Simulation summary

[Boltzmann transport with scattering in proportion to the density of states (r²SCAN's bands fitted to HSE06's, with spin-orbit coupling)] ZnS in P6222, temperature: 600, bands: hse06, doping: 20: thermopower at 600 K for electron doping of 10²⁰ cm⁻³ in the DOS scattering model = -13 μV K⁻¹, thermoelectric power for 10²⁰ holes/cm³ at 600 K in the DOS scattering model = 97 μV K⁻¹
[Boltzmann transport with scattering in proportion to the density of states (r²SCAN's bands fitted to HSE06's, with spin-orbit coupling)] kochkarite (PbBi4Te7) in P-3m1, temperature: 600, bands: hse06, doping: 20: thermopower at 600 K for electron doping of 10²⁰ cm⁻³ in the DOS scattering model = -105 μV K⁻¹, thermoelectric power for 10²⁰ holes/cm³ at 600 K in the DOS scattering model = 108 μV K⁻¹